Simulation summary

Q: What does HSE06 on r2SCAN+rVV10 geometries give for the noncentrosymmetric orthorhombic Pca2₁ polymorph of HfO2 ((011) film, biaxial strain ε = -3%, uniform switching, oxygen passing through the cation planes via the Pbcm structure)?
A: The calculated energy gap (at the transition state) is 6.07 eV.

Q: What does HSE06 on r2SCAN+rVV10 geometries give for tetragonal HfO2 in P42/nmc with La at 12.5% and Ge at 6.25% of the cation sites and O vacancies at 3.12% of the O sites for charge neutrality (fully relaxed Hf26La4Ge2O62 supercell, one special quasi-random structure) (remark: not checked against measurements; the tetragonal cell is distorted, and is tetragonal only on average)?
A: The calculated energy gap (counting any defect levels) is 5.70 eV.

Q: What does HSE06 on r2SCAN+rVV10 geometries give for polar orthorhombic (Pca21) HfO2 with Sn on 12.5% of the cation sites (stress-free, one quasi-random Hf28Sn4O64 cell, uniform polarization reversal through the tetragonal structure) (remark: the tetragonal structure is no minimum here, so the path may pass by others)?
A: The calculated energy gap (at the transition state) is 5.39 eV.

Q: What does hybrid DFT (HSE06) give for Mn-doped, O-deficient tetragonal Hf0.5Zr0.5O2 (P42/nmc) with Mn on 9.38% of cation sites and compensating vacancies on 4.69% of O sites (fully relaxed Zr15Hf14Mn3O61 supercell, one special quasi-random structure) (remark: not checked against measurements; the tetragonal cell is distorted, and is tetragonal only on average)?
A: The calculated energy gap (counting any defect levels) is 3.98 eV.